When cubic SrTiO$_{3}$ (Pm-3m) containing 1.0×10²¹ cm⁻³ substitutional F on O sites (2.08% site fraction) (periodic neutral impurities, r2SCAN lattice of the undoped host, spin-orbit coupling neglected) is calculated with TASK on r2SCAN geometries (remark: the same calculation in HSE06 missed its lab check; forms that distort the whole host were lower), the theoretical E$_{g}$(charged) − E$_{g}$(neutral) for the undoped host with as many extra electrons in jellium is 0.101 eV, the conductivity effective mass of the undoped host with an equal electron concentration in jellium is 0.763 m_0 and the Drude plasma frequency of the pristine host with the same electron concentration and a uniform compensating background is 1.38 eV. We ran r2SCAN on Ta-doped α-Ga$_{2}$O$_{3}$ (space group R-3c), 1.56% Ta on the Ga sublattice, 6.5×10²⁰ cm⁻³ (neutral dopants repeated periodically, r2SCAN lattice constants of the undoped host, site symmetry 1, SOC neglected) (remark: the same calculation in HSE06 missed its lab check; another form is close in energy, and other methods may prefer it) and found that its theoretical E$_{g}$(charged) − E$_{g}$(neutral) for the undoped host with as many extra electrons in jellium is -0.009 eV, its conductivity effective mass of the undoped host with an equal electron concentration in jellium is 0.373 m_0 and its Drude plasma frequency of the pristine host with the same electron concentration and a uniform compensating background is 1.55 eV. We ran r2SCAN on Sb-doped 4H-SiC (P6₃mc, 0.781% of C sites substituted, 3.8×10²⁰ cm⁻³) (periodically repeated neutral dopants, h site coordinated by 4 Si, r2SCAN lattice constants of the pristine host, site symmetry 3m, no SOC) (remark: the same calculation in HSE06 missed its lab check; another form is close in energy, and other methods may prefer it) and found that its theoretical E$_{g}$(charged) − E$_{g}$(neutral) for the undoped host with as many extra electrons in jellium is -0.003 eV, its conductivity effective mass of the undoped host with an equal electron concentration in jellium is 0.407 m_0 and its Drude plasma frequency of the pristine host with the same electron concentration and a uniform compensating background is 1.13 eV. We ran LAK on r2SCAN geometries on ZnSe (F-43m) at 6.25% N occupancy of the Se site (1.4×10²¹ N atoms per cm³) (periodic neutral impurities, r2SCAN lattice of the undoped host, spin-orbit coupling neglected) (remark: the same calculation in HSE06 missed its lab check) and found that its theoretical shift in band-gap energy when the undoped host is given as many holes, balanced by a uniform negative background charge is 0.025 eV, its optical band gap widening (undoped host, same hole concentration, jellium background) is 0.437 eV, its hole optical mass in the jellium-doped pure host at equal carrier density is 0.747 m_0 and its unscreened plasma energy of the undoped host at the same hole concentration with a jellium background is 1.59 eV. When cubic BN (F-43m) with Se on 1.56% of the N sites (1.3×10²¹ cm⁻³) (periodic array of neutral dopants, at the undoped r2SCAN lattice, no spin-orbit coupling) is calculated with LAK on r2SCAN geometries (remark: the same calculation in HSE06 missed its lab check), the theoretical E$_{g}$(charged) − E$_{g}$(neutral) for the undoped host with as many extra electrons in jellium is -0.022 eV, the conductivity effective mass of the undoped host with an equal electron concentration in jellium is 0.425 m_0 and the Drude plasma frequency of the pristine host with the same electron concentration and a uniform compensating background is 2.08 eV. When Si-substituted InSb (F-43m, 3.12% Si occupancy on the In site, 4.5×10²⁰ cm⁻³) (neutral dopant repeated periodically, cell clamped at the dopant-free r2SCAN+rVV10 lattice, SO coupling ignored) is calculated with HSE06 on r2SCAN geometries (remark: this method missed its lab check), the theoretical E$_{g}$(charged) − E$_{g}$(neutral) for the undoped host with as many extra electrons in jellium is -0.012 eV. We ran r2SCAN on cubic ZnS (F-43m) containing 1.6×10²¹ cm⁻³ substitutional Al on Zn sites (6.25% site fraction) (periodic neutral impurities, r2SCAN lattice of the undoped host, spin-orbit coupling neglected) (remark: the same calculation in HSE06 missed its lab check) and found that its theoretical E$_{g}$(charged) − E$_{g}$(neutral) for the undoped host with as many extra electrons in jellium is -0.031 eV. We ran HSE06 on r2SCAN geometries on In2O3 (Ia-3) with Se on 3.12% of the In sites (9.5×10²⁰ cm⁻³) (periodic array of neutral dopants, site beside 6 O, at the undoped r2SCAN lattice, site symmetry 1, no spin-orbit coupling) (remark: this method missed its lab check; another form is close in energy, and other methods may prefer it) and found that its theoretical E$_{g}$(charged) − E$_{g}$(neutral) for the undoped host with as many extra electrons in jellium is -0.108 eV, its upward shift of the absorption onset energy (pristine host, same electron density, uniform neutralising background) is 1.134 eV, its conductivity effective mass of the undoped host with an equal electron concentration in jellium is 0.368 m_0 and its Drude plasma frequency of the pristine host with the same electron concentration and a uniform compensating background is 1.89 eV.